Calculated properties

Compound	Symmetry	System	Functional	Calculated widest gap near the Fermi level [eV]	Calculated gap between filled and empty levels [eV]
rhombohedral CdHgTe₂	R3m	neutral Hg-site vacancy, 28-atom simulation cell	GGA-PBE	0.252	0.000
tetragonal CaPbB₄C₄	I422	neutral Ca on the Pb site, 40-atom simulation cell	HSEsol	0.865	0.865
As₂Se₃	-	two-dimensional (2D) nanosheet	vdW-DF2	0.819	0.819
monoclinic Sc₄Y₃N₇	C2/m	neutral F interstitial, 42-atom simulation cell	r2SCAN+rVV10	0.658	0.000